First-principles data

Ba2FeNbO6 in P4/mmm, +0.75% biaxial strain in the (001) plane by MACE-MPA-0 (machine-learned potential) → strain energy E<sub>s</sub> 1.219 meV/atom, mean in-plane stress σ<sub>∥</sub> (positive = tensile) 1.842 GPa
AlCuO<sub>2</sub> in #122, +1.6% (001) biaxial strain by PBE (remark: doubtful) → electronic DOS in a window of about ±0.2 eV centered on the Fermi energy 0.071 states/eV per atom